According to MACE-MPA-0 (machine-learned potential), trigonal CdCu7O8 [P3m1] has a volume of 12.1 Å³/atom. At the EAM (force field) level, rhombohedral Ta6Pd7 [R-3m] shows an elastic constant C44 of 33.63 GPa, a Poisson's ratio (Hill average) of 0.392, a longitudinal speed of sound in a polycrystal of 4.390 km/s, a transverse speed of sound in a polycrystal of 1.852 km/s and an elastic Debye temperature of 242.4 K. At the GGA-PBEsol level, tetragonal Ba2CaSe2F2 [P-4m2] (remark: without LO-TO splitting) shows a top optical phonon of 310 cm-1. At the DFT-LDA level, orthorhombic CaRuN3 [Cmcm] (remark: doubtful: it includes the strain energy of another functional's geometry) shows an energy of formation of -0.47 eV/atom. According to GGA-PBEsol, orthorhombic Au2SnBi [Amm2] (remark: doubtful) has a density of states within about 0.4 eV of the Fermi level of 0.398 states/eV per atom. According to SCAN+rVV10, orthorhombic Co2Ag3Ni3 [Amm2] (remark: doubtful: it includes the strain energy of another functional's geometry) has an energy of formation of 0.23 eV/atom. According to r²SCAN, V3MoC4 [P4/mmm] has an energy of formation of -0.41 eV/atom. At the r²SCAN level, trigonal Mo3Co2NiSi3 [P3m1] shows an energy of formation of 0.06 eV/atom. According to PBEsol+SOC, tetragonal Ni2CoAl3 [P4/mmm] has a density of states within about 0.2 eV of the Fermi level of 0.499 states/eV per atom. At the HSE level, Ba4Au2BiP [Pmmm] (+1.12% shear strain between [001] and [010]) shows a calculated smallest direct gap of 0.925 eV, an energy relative to the unstrained cell of 0.227 meV/atom and a shear stress of 0.185 GPa. At the r²SCAN level, tetragonal Pb2Zn2SeTe3 [P-4m2] (P = 3 GPa) shows a lattice constant a of 4.223 Å, a lattice constant c of 14.38 Å, a density of 6.518 g/cm³, a mean distance to the nearest neighbour of 2.716 Å, a shortest distance from Te to its first shell of neighbours of 2.596 Å and a longest distance from Te to its first shell of neighbours of 3.043 Å. According to HSE, orthorhombic ordered PbGe0.75Sn0.25 [Cmm2] has a calculated band gap of 0.00 eV. At the rev-vdW-DF2 level, CaMgPF [P4/nmm] shows an energy of formation of -2.09 eV/atom. According to r²SCAN, Fe4Ir8In3Ga [Pm-3m] has an energy of formation of -0.17 eV/atom. According to r²SCAN, orthorhombic lead(II) zirconate (PbZrO3) [Amm2] (ε = +1.5% along [001], all other strain components zero) has a hole mass (harmonic mean over directions) of 0.630 m_e, an energy relative to the unstrained cell of 1.807 meV/atom and a uniaxial stress, positive in tension of 2.568 GPa. According to rMS-RPBEl, Ag5Sn [Amm2] (remark: doubtful: it includes the strain energy of another functional's geometry) has an energy of formation of 0.00 eV/atom.